r²SCAN+rVV10 gives the reaction [C2H3N3]* + Ru(tmm)(CO)3 → [C2H3N3]Ru(tmm)(CO)2* + CO (Ru(tmm)(CO)3 = tricarbonyl(trimethylenemethane)ruthenium) at a full inhibitor layer of 1,2,4-triazole (bound by triazole → C2H3N3*; 3.8 per nm²), less one molecule per cell, on Ru (0001), bare (1.57 nm² cell) a reacting Ru-N distance at the transition state of 2.72 Å and a reacting Ru-C distance at the transition state of 2.16 Å.
r²SCAN+rVV10 gives the reaction [C4H12NSi]* + Ru(acac)2(CO)2 → [C4H12NSi]Ru(acac)2(CO)* + CO (Ru(acac)2(CO)2 = bis(acetylacetonato)dicarbonylruthenium) at a full inhibitor layer of bis(dimethylamino)dimethylsilane (bound by SiMe2(NMe2)2 + H* → SiC4H12N* + C2H7N; 2.1 per nm²) on OH-terminated amorphous SiO2 (4.1 OH nm⁻²) (1.45 nm² cell) (remark: one patch of a glass that a learned potential made; the slab has a lower form) a reacting Ru-N distance at the transition state of 2.18 Å and a reacting Ru-C distance at the transition state of 2.57 Å.